DFT results

According to HISS, CaScAuTe3 [P21/m] has a theoretical minimum direct energy gap of 0.590 eV and a hole eff. mass (directional harmonic avg.) of 0.207 m0.

At the PET-MAD-S 1.6 (machine-learned potential) level, Pt4Pd4Bi [I4/mmm] (remark: without LO-TO splitting) shows a highest optical phonon frequency at Γ of 174 cm^-1.

According to hybrid DFT (HSE06), Bi2LuYO8 [C2] has a theoretical band gap of 2.37 eV.

At the DFT-PBEsol level, a neutral Ar interstitial in BaZnGa2Al [I-4m2] (25-atom cell) shows an average DOS within approximately ±0.4 eV of the Fermi level of 0.278 states/eV per atom.

According to GAM, cadmium metastannate (11-20) [R3c] (d_slab = 8.3 Å) (remark: doubtful: it includes the strain energy of another functional's geometry) has a surface energy per unit area of 0.91 J/m^2.

At the DFT (LDA) level, pyrite-type GeN2 (110) (d_slab = 5.0 Å) shows a work function Φ of 5.33 eV.

According to DFT-PBEsol, Cs2AgAs [Cmcm] has an elastic-constant Debye temperature T_D of 117.6 K.

At the HSE03 level, Ir substituting for Pt (site 3 of 5) in Mn3Pt12Ga [P4/mmm] (8.33% Ir) shows an average DOS within approximately ±0.4 eV of the Fermi level of 0.518 states/eV per atom, a spin polarisation near the Fermi level of 9.50 %, a total spin magnetic moment of the cell of 14.23 μB and a maximum atom-resolved spin moment of 4.347 μB.

At the SCAN+rVV10 level, Co5Nb [Cmmm] shows an average DOS within approximately ±0.2 eV of the Fermi level of 0.480 states/eV per atom, a spin polarisation near the Fermi level of -44.95 % and a maximum atom-resolved spin moment of 1.695 μB.

According to DD-r²SCANH, Al2GaIn4P7 [Imm2] has a theoretical max. energy gap near E_F of 2.139 eV and a theoretical HOMO-LUMO energy gap ΔE_HL of 2.139 eV.

According to LC-ωPBE, a neutral vacant selenium site (site 5 of 5) in In2CdCu2Se5 [P1] (30-atom host supercell) has a theoretical max. energy gap near E_F of 5.605 eV and a theoretical HOMO-LUMO energy gap ΔE_HL of 5.605 eV.

At the DFT (r2SCAN) level, Mo3W2Ta3 [R-3m] shows an average DOS within approximately ±0.4 eV of the Fermi level of 0.543 states/eV per atom.

According to DFT (r2SCAN), Pd4Te (010) [Fdd2] (d_slab = 9.9 Å) has a work function Φ of 4.54 eV.

According to vdW-DF-cx, AgAuMg2 (110) [Fm-3m] (d_slab = 13.9 Å) (remark: doubtful: it includes the strain energy of another functional's geometry) has a surface energy per unit area of 1.09 J/m^2.

At the hybrid DFT (HSE06) level, Bi4Ca4O8IBr2Cl [P1] shows a crystallographic density D_x of 5.895 g/cm^3, an average nearest-neighbor distance of 2.447 Å, a unit cell dimension a of 6.867 Å, a unit cell dimension b of 7.959 Å, a cell parameter along the c axis of 7.979 Å and an avg. distance from Br to its 22 NNs of 3.778 Å.

At the DFT (r2SCAN) level, neutral antisite gallium on the ruthenium sublattice in GaRuMnTa [F-43m] (32-atom host supercell) shows an average outward displacement of the defect's nearest neighbors of 0.038 Å and a largest displacement of a host atom of 0.055 Å.

At the PBEsol+DMFT level, zinc-site molybdenum in wurtzite zinc monoxide [P6_3mc] (substituted fraction x = 1/18) shows a highest long-lived on-site d-electron moment in the paramagnetic (PM) phase of 1.859 μB and a largest instantaneous d-shell moment m_inst of 2.163 μB.

At the r²SCAN+SOC level, a neutral vacant iridium site (5-fold site) in Ga4AgIr3La2 [P-4m2] (30-atom host supercell) shows an average DOS within approximately ±0.4 eV of the Fermi level of 0.626 states/eV per atom.

At the PBEsol+DMFT level, Fe2MnGe [Fm-3m] shows a highest long-lived on-site d-electron moment in the paramagnetic (PM) phase of 2.774 μB and a largest instantaneous d-shell moment m_inst of 3.093 μB.

According to DFT (r2SCAN), Au3Y2La3 (010) [Immm] (d_slab = 8.0 Å) has a surface energy per unit area of 0.85 J/m^2.

At the HSEsol level, selenium-site chlorine (site 2 of 2) in a sheet of Mo4S5Se2Te (substituted fraction x = 1/8) (remark: doubtful) shows an electron affinity χ of 3.69 eV.

According to DFT (r2SCAN), a neutral hydrogen interstitial in CuTe2Se2 [P-1] (30-atom host supercell) has an average DOS within approximately ±0.4 eV of the Fermi level of 0.387 states/eV per atom.

According to rVV10, Mo3TaS4Se4 [Pm] has a volume of 20.3 A^3/atom.

According to DFT (r2SCAN), a neutral Pd vacancy (site 2 of 3) in MoPd5 [Cmmm] (36-atom cell) has an average DOS within approximately ±0.4 eV of the Fermi level of 0.876 states/eV per atom.

According to DFT (r2SCAN), GaAuZr4 (101) [P4/mcc] (d_slab = 8.4 Å) has a work function Φ of 3.63 eV.

According to DFT (r2SCAN), NiCrSrP2 [I-4m2] has a volume of 17.2 A^3/atom.

At the r²SCAN+rVV10 level, Ni4La3Si2 [C2/m] shows an E_form of -0.58 eV atom⁻¹.

According to hybrid DFT (HSE06), sulfur-site bismuth in indium(II) sulfide [Pnnm] (substituted fraction x = 1/16) (remark: doubtful: it includes the strain energy of another functional's geometry) has a ΔE_sub of 2.56 eV.

According to DFT (LDA), a two-dimensional crystal of SbSeCl [P6_3mc] (3-layer-thick film) has a theoretical band gap of 0.21 eV.

According to DFT (r2SCAN), ZnLa2Si [P2_1/m] has a unit cell dimension a of 6.130 Å, a unit cell dimension b of 4.173 Å, a cell parameter along the c axis of 8.855 Å, a crystallographic density D_x of 5.752 g/cm^3, an average nearest-neighbor distance of 2.861 Å and a conventional unit cell angle β of 108.8 °.

According to DFT (r2SCAN), oxygen-site nitrogen (2-fold site) in nickel(II) pyrovanadate [C2/m] (substituted fraction x = 1/21) has a theoretical max. energy gap near E_F of 1.005 eV.

At the hybrid DFT (HSE06) level, V3TaO10 [P1] shows a theoretical band gap of 3.12 eV.